potassium cerium manganese selenide K2Ce2MnSe6 [C2/m, no. 12]
functional: r2SCAN+rVV10
mean spins with what they induce (Mn): 5 μB

barium hexahydroxostannate (BaSn(OH)6) [P2_1/c, no. 14]
functional: r2SCAN
bulk over shear modulus: 1.95
longitudinal sound speed: 4.24 km/s
transverse sound speed: 2.34 km/s
mean sound speed: 2.61 km/s
Debye temperature: 357 K
minimum lattice thermal conductivity: 1.0 W/(m K)

lead protactinium fluoride PbPaF6 [Fm-3m, no. 225]
functional: r2SCAN
formation energy: -3.49 eV/atom

Pd6Ga2Al [P42/mnm]
functional: r2SCAN
states at the Fermi level: 0.31 per eV per atom

Sc-Ag-Sn compound ScAgSn [P6_3mc, no. 186]
functional: r2SCAN
interband ε2 (0.5 eV): 4.2
interband ε2 (0.75 eV): 21
interband ε2 (1 eV): 18
interband ε2 (1.25 eV): 16
interband ε2 (1.5 eV): 24
interband ε2 (2 eV): 26

Sc-Cu-Al compound Sc4CuAl [Cm, no. 8]
functional: r2SCAN
volume: 21.1 Å³/atom

K3Sr2NpS6 [C2/m]
functional: r2SCAN+rVV10
mean Bader basin volume (K): 21.5 Å³
mean Bader basin volume (Sr): 18.9 Å³
mean Bader basin volume (Np): 18.4 Å³
mean Bader basin volume (S): 35.2 Å³

potassium phthalimide (C8H4KNO2) [P2_1/c, no. 14]
functional: r2SCAN+rVV10
mean Bader basin volume (K): 19.6 Å³
mean Bader basin volume (C): 9.4 Å³
mean Bader basin volume (O): 17.5 Å³
mean Bader basin volume (N): 16.1 Å³
mean Bader basin volume (H): 6.9 Å³

Li3Sc3USe8 [R-3m]
functional: r2SCAN
volume: 22.8 Å³/atom

CoSn(PO4)2 [P21/m]
functional: r2SCAN+U
bulk over shear modulus: 1.13
longitudinal sound speed: 5.07 km/s
transverse sound speed: 3.23 km/s
mean sound speed: 3.55 km/s
Debye temperature: 463 K
minimum lattice thermal conductivity: 1.2 W/(m K)

tellurium disulfide (TeS2) [P-3m1, no. 164]
functional: r2SCAN+rVV10 shifted to the HSE06 gap
refractive index at long wavelengths: 4.13
electronic permittivity: 17.0
refractive index at 589 nm: 5.14
birefringence at long wavelengths: 0.598
birefringence at 589 nm: 1.276
onset of direct absorption at 1 per μm: 1.17 eV

La-Ni-Zn compound La2NiZn [P2_1/m, no. 11]
functional: r2SCAN
resistivity times mean free path along worst axis: 35.8 ×10⁻¹⁶ Ω m²

bismuth ferrite (BiFeO3) [R3m, no. 160]
functional: r2SCAN
mean spins with what they induce (Fe): 4.69 μB

cerium uranium neptunium sulfide CeU3Np2S6 [C2/m, no. 12]
functional: r2SCAN
sizes of spin moments (with spin-orbit coupling, Ce): 0.90 μB
sizes of spin moments (with spin-orbit coupling, U): 2.11 μB
sizes of spin moments (with spin-orbit coupling, Np): 3.49 μB
net spin moment (with spin-orbit coupling): 1.31 μB per formula unit

BaMg2Ag4Al [R-3m]
functional: r2SCAN
quadrupole coupling size (Mg): 3.42 MHz
highest NQR line (Mg): 1.03 MHz
field gradient Vzz (Al): 0.22 ×10²¹ V/m²
field gradient's asymmetry (Al): 0.00
quadrupole coupling size (Al): 0.763 MHz
highest NQR line (Al): 0.229 MHz

indium titanium telluride InTiTe2 [P-3m1, no. 164]
functional: HSE06
sizes of the largest moments within atomic spheres (Ti): 0.89 μB

TlCuScBr6 [C2]
functional: r2SCAN+rVV10
hole mass (at 6° from [10−1]): 0.96 m_e
hole mass (at 8° from [101]): 3.5 m_e
hole mass (along b): 4.1 m_e

Pd-In-Ga compound PdInGa5 [P4/mmm, no. 123]
functional: r2SCAN
electrons per atom (filled shells, Ga 4s): 1.2
band centre from the Fermi level (filled shells, Ga 4s): -5.59 eV
electrons per atom (filled shells, Ga 4p): 1.8
band centre from the Fermi level (filled shells, Ga 4p): -3.90 eV

barium molybdenum cobalt phosphide BaMoCoP2 [I-4m2, no. 119]
functional: r2SCAN
plasma frequency: 1.85 eV
rms Fermi velocity: 2.00 ×10⁵ m/s
resistivity times mean free path: 31.4 ×10⁻¹⁶ Ω m²
lowest plasma frequency: 1.11 eV
highest plasma frequency: 2.13 eV
resistivity times mean free path along best axis: 24.6 ×10⁻¹⁶ Ω m²

orthorhombic SrPbO3 [Pnma]
functional: r2SCAN
nearest neighbours (Pb–O): 2.18 Å
nearest neighbours (Sr–O): 2.50 Å

RbSeS2 [P1, no. 1]
functional: r2SCAN+rVV10
formation energy: -0.58 eV/atom

CeHIBr [P-3m1, no. 164]
functional: r2SCAN+rVV10
sizes of spin moments (with spin-orbit coupling, Ce): 0.93 μB
net spin moment (with spin-orbit coupling): 0.99 μB per formula unit

InSbSe [Cm, no. 8]
functional: HSE06
calculated band gap: 1.10 eV

Ca2MgCu4Si3 [P-4m2]
functional: r2SCAN
interband ε2 (3 eV): 11
interband ε2 (5 eV): 6.4

Ba-Ca-Mg-Rh compound BaCaMg2Rh [P4/mmm, no. 123]
functional: r2SCAN
log moment slope with log volume: -0.42
hydrostatic bulk modulus: 36.3 GPa

MgFeV(P2O7)2 [P1, no. 1]
functional: r2SCAN+U
calculated band gap: 1.54 eV

Tl2LaPuS4 [P2/m]
functional: r2SCAN+rVV10
sizes of spin moments (with spin-orbit coupling, Pu): 4.53 μB

SrGa2(SeO3)4 [P-1, no. 2]
functional: HSE06
calculated band gap: 5.69 eV

cesium silver hafnium sulfide CsAg3HfS4 [P-43m, no. 215]
functional: r2SCAN+rVV10
distance to the next valence band: 0.00 eV

scandium zirconium oxide Sc2Zr8O19 [P-4m2, no. 115]
functional: r2SCAN
field gradient Vzz (Sc): -5.18 ×10²¹ V/m²
field gradient's asymmetry (Sc): 0.68
quadrupole coupling size (Sc): 27.5 MHz
highest NQR line (Sc): 5.62 MHz

iron tin nitride Fe7SnN2 [P4/mmm, no. 123]
functional: r2SCAN
absorption of a small sphere in water (400 to 700 nm): 14 μm²/μm³
absorption of a small sphere in water (700 to 1350 nm): 4.4 μm²/μm³

Ti-Zn-Al compound Ti4ZnAl11 [P4mm, no. 99]
functional: r2SCAN
nearest neighbours (Ti–Al): 2.72 Å
nearest neighbours (Al–Al): 2.75 Å
nearest neighbours (Ti–Zn): 2.75 Å